Computed values

At the PBE0-D3(BJ)//ωB97X-D3(BJ) level, the Mn(SiH<sub>3</sub>)(CO)<sub>4</sub>⁻ + CO⁺ ion-pair channel of gas-phase Mn(SiH<sub>3</sub>)(CO)<sub>5</sub> under electron impact (remark: not checked against measurements) shows a reaction threshold energy from thermochemistry at 0 K of 13.29 eV.
According to PBE0-D3(BJ)//ωB97X-D3(BJ), the gas-phase ion-pair formation e⁻ + Co(vtms)(CO)(NO) → Co(vtms)(NO)⁻ + CO⁺ + e⁻ (vtms: vinyltrimethylsilane) (remark: not checked against measurements) has a reaction threshold energy from thermochemistry at 0 K of 14.61 eV.
According to ωB97M-V//ωB97X-D3(BJ), the gas-phase ion-pair formation e⁻ + SeH(hmds) → SeH⁻ + hmds⁺ (rearranged) + e⁻ (hmds: bis(trimethylsilyl)amido) (remark: not checked against measurements) has a reaction threshold energy from thermochemistry at 0 K of 6.01 eV.
According to r2SCAN-D4//ωB97X-D3(BJ), the reaction LaCl<sub>3</sub>(CO)(g) + e⁻ → LaCl<sub>2</sub>(CO)⁺(g) + Cl(g) + 2e⁻ (remark: not checked against measurements) has a reaction threshold energy from thermochemistry at 0 K of 11.15 eV.
According to ωB97M-V//ωB97X-D3(BJ), the gas-phase dissociative electron attachment e⁻ + MnCp(CO)2(PH3) → MnCp(CO)2⁻ + PH3 (remark: not checked against measurements; the double hybrid and the other functionals disagree) has a reaction threshold energy from thermochemistry at 0 K of 0.16 eV.
At the ωB97M-V//ωB97X-D3(BJ) level, the gas-phase ion-pair formation e⁻ + W(CO)5(NMe3) → W(CO)5⁻ + NMe3⁺ + e⁻ (remark: not checked against measurements) shows a reaction threshold energy from thermochemistry at 0 K of 7.20 eV.
At the r2SCAN-D4//ωB97X-D3(BJ) level, the gas-phase dissociative electron attachment e⁻ + Zr(OMe)4(NCMe) → Zr(OMe)3(NCMe) + OCH3⁻ (NCMe: acetonitrile) (remark: not checked against measurements) shows a reaction threshold energy from thermochemistry at 0 K of 2.43 eV.
At the r2SCAN-D4//ωB97X-D3(BJ) level, the gas-phase ion-pair formation e⁻ + Co(C2Me2)(CO)2(NO) → Co(C2Me2)(CO)(NO)⁻ + CO⁺ + e⁻ (C2Me2: 2-butyne) (remark: not checked against measurements; the double hybrid and the other functionals disagree) shows a reaction threshold energy from thermochemistry at 0 K of 14.12 eV.
At the CCSD(T)//ωB97X-D3(BJ) level, the gas-phase dissociative electron attachment e⁻ + BMe2(StBu) → BMe2 + StBu⁻ (remark: not checked against measurements) shows a reaction threshold energy from thermochemistry at 0 K of 2.46 eV.
At the CCSD(T)//ωB97X-D3(BJ) level, the gas-phase dissociative ionization e⁻ + InMe2(dmp) → InMe(dmp) + CH3⁺ + 2 e⁻ (dmp: 3-dimethylaminopropyl) (remark: not checked against measurements) shows a reaction threshold energy from thermochemistry at 0 K of 12.64 eV.
At the CCSD(T)//ωB97X-D3(BJ) level, the gas-phase dissociative electron attachment e⁻ + CoCl2(SMe2) → CoCl2⁻ + Me2S (remark: not checked against measurements) shows a reaction threshold energy from thermochemistry at 0 K of -1.48 eV.
At the CCSD(T)//ωB97X-D3(BJ) level, the gas-phase dissociative ionization e⁻ + ScCl2(OtBu) → ScCl2⁺ + OtBu + 2 e⁻ (remark: not checked against measurements) shows a reaction threshold energy from thermochemistry at 0 K of 12.61 eV.